Computed values

According to PET-OMat-S+D3(BJ) (machine-learned potential), wurtzite CdSe (P63mc) (-1% uniaxial strain along [0001]) has an E(ε) − E(0) of 0.506 meV atom⁻¹ and a uniaxial stress σ (positive in tension) of -0.561 GPa.